Simulation summary

According to HSE06 (partly with r2SCAN force constants) + T-matrix and Boltzmann transport, Zn on C's site in 3C-SiC (space group F-43m) (charge +4, Zn relaxed off the site, like an interstitial beside a vacancy, no free-carrier scattering, 1e20 defects/cm³) (remark: the same calculation in r2SCAN missed its lab check on dopants that give free carriers; the defect's scattering is probably a little low; from a small supercell, whose images affect the defect strongly) has an average defect scattering rate of 2 THz phonons from the force-constant difference alone of 0.55 ns⁻¹, an average defect scattering rate of 3 THz phonons from the force-constant difference alone of 3.9 ns⁻¹, an average defect scattering rate of 4 THz phonons from the force-constant difference alone of 25 ns⁻¹, an average defect scattering rate of 6 THz phonons from the force-constant difference alone of 300 ns⁻¹, an average defect scattering rate of 8 THz phonons from the force-constant difference alone of 160 ns⁻¹ and an average defect scattering rate of 12 THz phonons from the force-constant difference alone of 140 ns⁻¹.

At the PBEsol (partly with r2SCAN force constants) + T-matrix and Boltzmann transport level, the point defect Ni_i in cubic BP (neutral, defect concentration 1 × 10²⁰ cm⁻³) (remark: the same calculation in r2SCAN missed its lab check) shows an average defect scattering rate of 1.5 THz phonons from the force-constant difference alone of 0.091 ns⁻¹, an average defect scattering rate of 2 THz phonons from the force-constant difference alone of 0.31 ns⁻¹, an average defect scattering rate of 3 THz phonons from the force-constant difference alone of 1.9 ns⁻¹, an average defect scattering rate of 4 THz phonons from the force-constant difference alone of 7.9 ns⁻¹, an average defect scattering rate of 6 THz phonons from the force-constant difference alone of 87 ns⁻¹ and an average defect scattering rate of 8 THz phonons from the force-constant difference alone of 51 ns⁻¹.

At the r2SCAN + T-matrix and Boltzmann transport level, Pb on Ga's site in zinc-blende GaAs (space group F-43m) (charge +1, no free-carrier scattering, 1e20 defects/cm³) (remark: this method missed its lab check on dopants that give free carriers; the defect's scattering is probably a little low) shows an average defect scattering rate of 0.5 THz phonons from the force-constant difference alone of 0.0042 ns⁻¹, an average defect scattering rate of 1 THz phonons from the force-constant difference alone of 0.096 ns⁻¹, an average defect scattering rate of 1.5 THz phonons from the force-constant difference alone of 0.98 ns⁻¹, an average defect scattering rate of 2 THz phonons from the force-constant difference alone of 20 ns⁻¹, an average defect scattering rate of 3 THz phonons from the force-constant difference alone of 14 ns⁻¹ and an average defect scattering rate of 4 THz phonons from the force-constant difference alone of 0.43 ns⁻¹.

According to HSE06 (partly with r2SCAN force constants) + T-matrix and Boltzmann transport, the point defect Pt_In in In1 P1 (1E20 defects/cc, defect charge -1, free-carrier scattering off) (remark: the same calculation in r2SCAN missed its lab check on dopants that give free carriers; the defect's scattering is probably a little low; rough, as its electronic state depends on the k-points; the force constants are rough) has an average defect scattering rate of 0.5 THz phonons from the force-constant difference alone of 0.087 ns⁻¹, an average defect scattering rate of 1 THz phonons from the force-constant difference alone of 2.4 ns⁻¹, an average defect scattering rate of 1.5 THz phonons from the force-constant difference alone of 57 ns⁻¹, an average defect scattering rate of 2 THz phonons from the force-constant difference alone of 58 ns⁻¹ and an average defect scattering rate of 3 THz phonons from the force-constant difference alone of 63 ns⁻¹.

According to r2SCAN + T-matrix and Boltzmann transport, the point defect Er_Ga in monoclinic Ga2O3 (neutral defects on octahedrally coordinated Ga sites at 1×10²⁰ cm⁻³) (remark: this method missed its lab check; the longest shear waves are probably too slow) has an average defect scattering rate of 1 THz phonons from the force-constant difference alone of 0.23 ns⁻¹.

At the PBEsol (partly with r2SCAN force constants) + T-matrix and Boltzmann transport level, the point defect Ni_i in cubic diamond (C) (neutral, defect concentration 1 × 10²⁰ cm⁻³) (remark: the same calculation in r2SCAN missed its lab check; from a small supercell, whose images affect the defect strongly) shows an average defect scattering rate of 4 THz phonons from the force-constant difference alone of 14 ns⁻¹, an average defect scattering rate of 6 THz phonons from the force-constant difference alone of 270 ns⁻¹, an average defect scattering rate of 8 THz phonons from the force-constant difference alone of 570 ns⁻¹, an average defect scattering rate of 12 THz phonons from the force-constant difference alone of 200 ns⁻¹, an average defect scattering rate of 16 THz phonons from the force-constant difference alone of 150 ns⁻¹ and an average defect scattering rate of 24 THz phonons from the force-constant difference alone of 150 ns⁻¹.

According to r2SCAN + T-matrix and Boltzmann transport, Mo on Si's site in diamond cubic Si (space group Fd-3m) (neutral, 2 unpaired electrons, 1e20 defects/cm³) (remark: this method missed its lab check; leaves out scattering by the defect's spin or reorientation) has an average defect scattering rate of 1 THz phonons from the force-constant difference alone of 0.12 ns⁻¹, an average defect scattering rate of 1.5 THz phonons from the force-constant difference alone of 0.63 ns⁻¹, an average defect scattering rate of 2 THz phonons from the force-constant difference alone of 2.3 ns⁻¹, an average defect scattering rate of 3 THz phonons from the force-constant difference alone of 26 ns⁻¹, an average defect scattering rate of 4 THz phonons from the force-constant difference alone of 180 ns⁻¹ and an average defect scattering rate of 6 THz phonons from the force-constant difference alone of 97 ns⁻¹.

At the r2SCAN + T-matrix and Boltzmann transport level, the point defect Ta_i in cubic BAs (space group F-43m) (1E20 defects/cc, defect charge +1, free-carrier scattering off) (remark: this method missed its lab check on dopants that give free carriers) shows an average defect scattering rate of 1.5 THz phonons from the force-constant difference alone of 6.2 ns⁻¹, an average defect scattering rate of 2 THz phonons from the force-constant difference alone of 30 ns⁻¹, an average defect scattering rate of 3 THz phonons from the force-constant difference alone of 140 ns⁻¹, an average defect scattering rate of 4 THz phonons from the force-constant difference alone of 180 ns⁻¹, an average defect scattering rate of 6 THz phonons from the force-constant difference alone of 130 ns⁻¹ and an average defect scattering rate of 8 THz phonons from the force-constant difference alone of 110 ns⁻¹.

At the r2SCAN + T-matrix and Boltzmann transport level, the point defect Ta_In in bixbyite In2O3 (space group Ia-3) (In position of site symmetry C2, defect charge +2, defect density 1E20/cm³, electron-phonon scattering not included) (remark: this method missed its lab check on dopants that give free carriers; the defect's scattering is probably a little low) shows an average defect scattering rate of 0.5 THz phonons from the force-constant difference alone of 0.016 ns⁻¹, an average defect scattering rate of 1 THz phonons from the force-constant difference alone of 0.26 ns⁻¹, an average defect scattering rate of 1.5 THz phonons from the force-constant difference alone of 1.4 ns⁻¹, an average defect scattering rate of 2 THz phonons from the force-constant difference alone of 5.2 ns⁻¹, an average defect scattering rate of 3 THz phonons from the force-constant difference alone of 38 ns⁻¹ and an average defect scattering rate of 4 THz phonons from the force-constant difference alone of 48 ns⁻¹.

According to HSE06 (partly with r2SCAN force constants) + T-matrix and Boltzmann transport, the point defect In_Al in Al1 N1 (neutral, defect concentration 1 × 10²⁰ cm⁻³) (remark: the same calculation in r2SCAN missed its lab check) has an average defect scattering rate of 2 THz phonons from the force-constant difference alone of 0.071 ns⁻¹, an average defect scattering rate of 3 THz phonons from the force-constant difference alone of 0.45 ns⁻¹, an average defect scattering rate of 4 THz phonons from the force-constant difference alone of 2.0 ns⁻¹, an average defect scattering rate of 6 THz phonons from the force-constant difference alone of 34 ns⁻¹, an average defect scattering rate of 8 THz phonons from the force-constant difference alone of 57 ns⁻¹ and an average defect scattering rate of 12 THz phonons from the force-constant difference alone of 19 ns⁻¹.

At the HSE06 (partly with r2SCAN force constants) + T-matrix and Boltzmann transport level, Ti on Mg's site in MgO (space group Fm-3m) (charge +2, no free-carrier scattering, 1e20 defects/cm³) (remark: the same calculation in r2SCAN missed its lab check on dopants that give free carriers; the defect's scattering is probably a little low) shows an average defect scattering rate of 2 THz phonons from the force-constant difference alone of 0.12 ns⁻¹, an average defect scattering rate of 3 THz phonons from the force-constant difference alone of 0.68 ns⁻¹, an average defect scattering rate of 4 THz phonons from the force-constant difference alone of 1.9 ns⁻¹, an average defect scattering rate of 6 THz phonons from the force-constant difference alone of 24 ns⁻¹, an average defect scattering rate of 8 THz phonons from the force-constant difference alone of 98 ns⁻¹ and an average defect scattering rate of 12 THz phonons from the force-constant difference alone of 160 ns⁻¹.

At the HSE06 (partly with r2SCAN force constants) + T-matrix and Boltzmann transport level, interstitial B in zinc-blende GeSi (space group F-43m) (ordered model, charge +1, no free-carrier scattering, 1e20 defects/cm³) (remark: the same calculation in r2SCAN missed its lab check on dopants that give free carriers; from a small supercell, whose images affect the defect strongly; the real, disordered material conducts heat much less well) shows an average defect scattering rate of 0.5 THz phonons from the force-constant difference alone of 0.0011 ns⁻¹, an average defect scattering rate of 1 THz phonons from the force-constant difference alone of 0.027 ns⁻¹, an average defect scattering rate of 1.5 THz phonons from the force-constant difference alone of 0.21 ns⁻¹, an average defect scattering rate of 2 THz phonons from the force-constant difference alone of 1.3 ns⁻¹, an average defect scattering rate of 3 THz phonons from the force-constant difference alone of 36 ns⁻¹ and an average defect scattering rate of 4 THz phonons from the force-constant difference alone of 94 ns⁻¹.

At the PBEsol (partly with r2SCAN force constants) + T-matrix and Boltzmann transport level, the point defect Ti_Al in Al1 As1 (1E20 defects/cc, defect charge +1, free-carrier scattering off) (remark: the same calculation in r2SCAN missed its lab check on dopants that give free carriers; the defect's scattering is probably a little low) shows an average defect scattering rate of 0.5 THz phonons from the force-constant difference alone of 0.050 ns⁻¹, an average defect scattering rate of 1 THz phonons from the force-constant difference alone of 0.97 ns⁻¹, an average defect scattering rate of 1.5 THz phonons from the force-constant difference alone of 6.6 ns⁻¹, an average defect scattering rate of 2 THz phonons from the force-constant difference alone of 34 ns⁻¹, an average defect scattering rate of 3 THz phonons from the force-constant difference alone of 53 ns⁻¹ and an average defect scattering rate of 4 THz phonons from the force-constant difference alone of 47 ns⁻¹.

According to PBEsol (partly with r2SCAN force constants) + T-matrix and Boltzmann transport, the point defect Ge_Zn in O1 Zn1 (1E20 defects/cc, defect charge +2, free-carrier scattering off) (remark: the same calculation in r2SCAN missed its lab check on dopants that give free carriers; the defect's scattering is probably a little low) has an average defect scattering rate of 1.5 THz phonons from the force-constant difference alone of 1.3 ns⁻¹, an average defect scattering rate of 2 THz phonons from the force-constant difference alone of 4.6 ns⁻¹, an average defect scattering rate of 3 THz phonons from the force-constant difference alone of 41 ns⁻¹ and an average defect scattering rate of 4 THz phonons from the force-constant difference alone of 46 ns⁻¹.

According to HSE06 (partly with r2SCAN force constants) + T-matrix and Boltzmann transport, the point defect Ge_As in As1 In1 (1E20 defects/cc, defect charge -1, free-carrier scattering off) (remark: the same calculation in r2SCAN missed its lab check on dopants that give free carriers; the defect's scattering is probably a little low; the change in the bonds probably reaches beyond the atoms calculated) has an average defect scattering rate of 0.5 THz phonons from the force-constant difference alone of 0.0064 ns⁻¹, an average defect scattering rate of 1 THz phonons from the force-constant difference alone of 0.23 ns⁻¹, an average defect scattering rate of 1.5 THz phonons from the force-constant difference alone of 10 ns⁻¹ and an average defect scattering rate of 2 THz phonons from the force-constant difference alone of 9.6 ns⁻¹.

At the HSE06 (partly with r2SCAN force constants) + T-matrix and Boltzmann transport level, the point defect As_Zr in monoclinic ZrO2 (space group P2_1/c) (1E20 defects/cc, defect charge -1, free-carrier scattering off) (remark: the same calculation in r2SCAN missed its lab check on dopants that give free carriers; the defect's scattering is probably a little low; the host's anharmonic force constants fit less well than usual) shows an average defect scattering rate of 1.5 THz phonons from the force-constant difference alone of 0.86 ns⁻¹, an average defect scattering rate of 2 THz phonons from the force-constant difference alone of 3.2 ns⁻¹, an average defect scattering rate of 3 THz phonons from the force-constant difference alone of 30 ns⁻¹, an average defect scattering rate of 4 THz phonons from the force-constant difference alone of 73 ns⁻¹, an average defect scattering rate of 6 THz phonons from the force-constant difference alone of 78 ns⁻¹ and an average defect scattering rate of 8 THz phonons from the force-constant difference alone of 100 ns⁻¹.